## Ba$_{4}$VN$_{4}$ in P$\bar{1}$
HSE results
calculated direct band gap: 0.52 eV